Crystal; Symmetry; Functional; Magnetic anisotropy constant [MJ/m³]; Magnetic anisotropy energy [meV per magnetic atom]
FePd9Sn2; P4/mmm; r²SCAN+SOC; -0.44; -0.51
Mn2NiPtN; P4/mmm; r²SCAN+SOC; 2.47; 0.46
Fe4Co; R-3m; r²SCAN+SOC; 0.029; 0.0021
Sc4FePt3; P4/mmm; r²SCAN+SOC; -1.62; -1.4
TiVS3; R-3; r²SCAN+SOC; 0.051; 0.028
MnNi9Al2; P4/mmm; r²SCAN+SOC; -0.22; -0.030
CoRuRh2; Pmmm; r²SCAN+SOC; 0.34; 0.11
V2MoAl; P4/mmm; r²SCAN+SOC; 0.20; 0.036
MnCoZn4; C2/m; r²SCAN+SOC; 0.25; 0.063
FeCoZn; I4mm; r²SCAN+SOC; -0.44; -0.050
FeCoAl2; I4/mmm; r²SCAN+SOC; -0.19; -0.028
Cr3NiRh4; I4/mmm; r²SCAN+SOC; -0.34; -0.056
EuGa2As2O7; R32; r²SCAN+SOC; 0.21; 0.26
Sc4Co2Ni; R-3m; r²SCAN+SOC; 0.0042; 0.0016
Gd2TeSe2; Immm; r²SCAN+SOC; 0.28; 0.14
BaNiRuAs2; I-4m2; r²SCAN+SOC; -0.21; -0.066
Sn2VF6; C2/c; r²SCAN+SOC; 0.023; 0.020
Ca2CoCu3Ge4; P-4m2; r²SCAN+SOC; 0.0069; 0.0074
MnFe3; I4/mmm; r²SCAN+SOC; -0.20; -0.016
TaNb14Fe; P4/mmm; r²SCAN+SOC; -0.013; -0.022
Hf2VAuN; P4/mmm; r²SCAN+SOC; -0.47; -0.23
Fe3Ni12Si; P4/mmm; r²SCAN+SOC; -0.063; -0.0048
Mn(AsF6)2; I-42d; r²SCAN+SOC; -0.016; -0.022
Nb3VSe6; P6322; r²SCAN+SOC; 0.030; 0.037